Computed values

Task: estimate the rev-vdW-DF2 with spin-orbit coupling result for 6L-MoS2 in the AbA-BcB-AbA-BcB-AbA-BcB configuration (anion positions in capital letters, lowest atomic plane first) (remark: not checked against measurements).
Answer: share of the CBM partial charge density in layer 5 from the bottom 20 % and share of the CBM partial charge density in layer 6 from the bottom 6 %

Task: estimate the HSE06 on r2SCAN+rVV10 geometries result for a 6-layer stack of InSe in AbbA BccB CaaC AbbA BccB CaaC stacking (anion positions in capital letters, lowest atomic plane first) (remark: not checked against measurements).
Answer: share of the CBM partial charge density in layer 5 from the bottom 19 % and share of the CBM partial charge density in layer 6 from the bottom 11 %